* amorphous InGaZnO4 with 6.9 OH groups/nm², surface Ga atom (bonded to 4 O, and to N of the adsorbate; 1.0 Å below the adsorbate-free surface's top heavy atom) beside the adsorbed product of the step O-Hf(NMe2)3* + H2O → O-Hf(NMe2)2(OH)* + HNMe2 (earlier: Hf(NMe2)4 binds at O-H and loses NMe2 as HNMe2), coverage 0.86 per nm²: r²SCAN ΔSCF on r²SCAN+rVV10 geometries (remark: its lab check passed, but had no case like this; one small patch, and a learned potential made the glass; the surface is metastable, as it has a lower form; the product may have lower forms) ΔE_B(Ga 2p3/2) relative to the substrate line 0.10 eV, initial-state component of the Ga 2p3/2 binding energy shift with respect to the substrate line -0.12 eV, screening component of the substrate-referenced gallium 2p3/2 binding-energy shift 0.22 eV
* pristine (101) facet of anatase TiO2, Cl atom (bonded to Zr) of intact adsorbed ZrCl4, coverage 0.86 per nm²: PBEsol ΔSCF on r²SCAN+rVV10 geometries (remark: its lab check passed, but had no case like this) BE(Cl 2p3/2) relative to E_vac of the surface prior to adsorption (single-line experimental calibration) 203.49 eV
* gaseous PH(NEtMe)2, name: bis(ethylmethylamino)phosphine: r²SCAN-D4//ωB97X-D3(BJ) (remark: not checked against measurements) vertical ionization potential 7.43 eV, IP_ad 6.91 eV
* Si-N bond-breaking reaction in wet etching of silicon nitride (modeled as a Si(NH2)(OH)2-NHSiH3 cluster) by aqueous HF2⁻ with NH4⁺, 3 further explicit waters, etchant at 1 mol/L, its parts already together, associative path: LC-ωPBE-D3(BJ)/SMD//B3LYP-D4 (remark: this method missed its lab check) ΔG_RC relative to isolated reactants (T = 25 °C) -4.4 kJ/mol, relative Gibbs energy of TS1 (Si-F formation, 25 °C, separated reactants taken as zero) 21.6 kJ/mol, Gibbs free energy of the first intermediate (adduct) relative to the separated reactants at 25 °C -26.9 kJ/mol, ΔG of TS2 vs. separated reactants (H transfer, 25 °C) 18.7 kJ/mol, second-intermediate free energy referenced to the free reactants (adduct, 25 °C) -5.0 kJ/mol, free energy of the third activated complex (H transfer) relative to the sum of the individual reactant free energies at 25 °C 5.6 kJ/mol
* solid Rh(C6H8)(C5H4Me) (C6H8 has SMILES C1=CCCC=C1), molecular crystal, space group P21/c, 4 formula units per primitive cell, hypothetical packing copied from the Ir analogue: PBE0-D4//rev-vdW-DF2 (remark: the same calculation in rev-vdW-DF2 missed its lab check on differences between like compounds; melting and decomposition are ignored; this method overstates metal-organics' vapor pressures, on average over tenfold) log10(p_vap/Pa) at 25 °C 1.4, log10(p_vap/Pa) at 75 °C 3.6, log10(p_vap/Pa) at 125 °C 5.2, sublimation temperature at 1 Torr vapor pressure 312 K
* amorphous SiO2 of ordinary density, built by bond switching, one NO molecule: transition-state theory on rev-vdW-DF2 on r²SCAN+rVV10 geometries (remark: not checked against measurements; the glass is a bond-switching model; the search can miss sites where the gas takes an electron or reacts; uncertain by an order of magnitude or more; a real film may be far more permeable; in some cells one of the path's saddles is unconfirmed, so the barrier may be too low) lg P at 25 °C (permeability P in mol/(m·s·Pa), dilute permeant, median over 5 cells) -25.4, lg P at 200 °C (permeability P in mol/(m·s·Pa), dilute permeant, median over 5 cells) -21.8, lg P at 400 °C (permeability P in mol/(m·s·Pa), dilute permeant, median over 5 cells) -19.8, lg P at 900 °C (permeability P in mol/(m·s·Pa), dilute permeant, median over 5 cells) -17.8
* Br–H bond scission in adsorbed HBr on Mo(321) with a Br precoverage of 7.2 × 10^14 cm⁻², 1.11 nm² cell: r²SCAN+rVV10//rev-vdW-DF2 (remark: the same calculation in rev-vdW-DF2 missed its lab check on clean surfaces' barriers; any barrier to entering the layer is left out; the saddle is mainly another motion than the bond's breaking) transition-state energy relative to the gas-phase reactant -0.26 eV
* Rh(111) slab, initially bare, with F surface coverage of 24.1 atoms per square nanometre, removal of one surface atom as RhF3(g), 0.75 nm² cell: r²SCAN+rVV10 (remark: not checked against measurements; a rebuilt layer, which a real surface needn't reach; an upper bound; r2SCAN+rVV10's magnetism here may be an artefact) E_removal (easiest site found, any ligands from the surface) 4.42 eV
* beta-Ga2O3 (C2/m), Be on Ga's site next to Hf on Ga's site, charge +1, spin 1/2, on the Ga site with 4 O at a mean 1.84 Å and the Ga site with 6 O at a mean 2.00 Å, about C1 symmetry, nucleus: Be with 4 O at 1.60 to 1.87 Å, part of the defect, 1.87 Å from the atom with the most spin: HSE06 isotropic ⁹Be HFCC a_iso 2.75 MHz, axial hyperfine constant (A∥ − a_iso)/2 of the ⁹Be nucleus -1.19 MHz, ⁹Be quadrupole coupling constant 1.00 MHz, asymmetry of the EFG tensor 0.41, net spin within the atom's Voronoi cell -0.006 electrons, l = 0 projected spin population in the atom's PAW sphere -0.002 electrons
* amorphous oxide of In and Ga in the atomic ratio 3:1, O atom (bonded to 2 In and 2 Ga at 1.82 to 2.38 Å), defect-free, quenched sample 8: LAK on r²SCAN geometries (remark: such values missed their lab check; a learned potential made the glass) ¹⁷O quadrupolar coupling constant C_Q 3.47 MHz
* SiC (P63mc), interstitial He at the double Shockley stacking fault (6,2) on (0001), 4H polytype, Zhdanov numbers counted towards the Si face, charge 0: HSE06 on r²SCAN geometries (VASP) (remark: not checked against measurements; the roomier sites of the hexagonal layers at the fault's edges weren't tried) segregation energy E_fault − E_bulk for the lowest site near the fault's middle 0.559 eV
* monoclinic HfO2 (P21/c), Lu on Hf's site next to Ti on Hf's site, charge +2, spin 3/2, about C1 symmetry, nucleus: O with 1 Ti at 1.83 Å, 1 Lu at 2.27 Å and 1 Hf at 2.32 Å, 2.55 Å from the atom with the most spin: PBEsol on HSE06 geometries (remark: the sign means little, as η is near 1) ¹⁷O quadrupolar coupling constant C_Q 2.30 MHz
* wurtzite CdS (P63mc), Rh on Cd's site: r²SCAN+rVV10 d_NN(Rh–S) at q = +1 2.31 Å, distance of the Rh atom from the lattice site, charge +1 0.03 Å, d_NN(Rh–S) at q = 0 2.39 Å, distance of the Rh atom from the lattice site, charge 0 0.02 Å
* aqueous cleavage of the Si-O bond of SiF-O at a corner of the cube Si8O12, whose other corners bear H (a cluster model of SiO2) by H3PO4, 3 further explicit waters, etchant at 1 mol/L, associative path: ωB97M-V/SMD//B3LYP-D4 (remark: this method missed its lab check) G(adduct intermediate) − G(separated reactants) at 25 °C 52.7 kJ/mol, G_rel of the second TS (Si–O bond rupture with 2 H transfers, 25 °C, isolated reactants = 0) 75.5 kJ/mol
* thermal ALD of Ti5Si3 on Si/Ti-terminated Ti5Si3(0001) from TiI4, then SiH2I2, doses: 10 Pa for 2 s then 100 Pa for 10 s, with 5 s purges: a mean-field microkinetic model on rev-vdW-DF2 (worse than guessing on published processes) (remark: this model missed its lab check; by-products leave only because the model's crowding weakens their binding; self-limited growth, off the film's composition) net Si growth per cycle at 300 °C 2.6 atoms/nm², net Ti growth per cycle at 300 °C 1.3 atoms/nm², net Si growth per cycle at 400 °C 3.8 atoms/nm², net Ti growth per cycle at 400 °C 1.9 atoms/nm²
* ordered Hf0.5Zr0.5O2 (#7), hafnium-site platinum (Pt_Hf), polar orthorhombic phase, Hf and Zr in alternate (001) planes, charge -1, spin 1/2, about C1 symmetry, nucleus: Pt with 5 O at 2.02 to 2.20 Å, part of the defect and with the most spin: HSE06 (remark: transition-metal guests' couplings missed their lab check; the orbital term is left out, and may be large) axial component (A_∥ − A_iso)/2 of the ¹⁹⁵Pt hyperfine tensor 231 MHz